DFT results

Ta₃W₂Sb (P4/nmm) by r2SCAN+rVV10 → E_form -0.07 eV/atom
NaGaSe₂ (I-42d) by r2SCAN → D_calc 3.94 g/cm³, energy relative to the most stable decomposition products -11 meV atom⁻¹, cohesive energy (E_coh) 3.26 eV/atom
Cu₂CdGeTe₂S₂ (C2) by r2SCAN → net magnetization 0.00 μB/atom
IrSiS (P2₁/c), carriers: holes by HSE06 with spin-orbit coupling where it matters, averaged at 300 K, over all directions → HSE06 mean hole effective mass mh* 0.48 m_e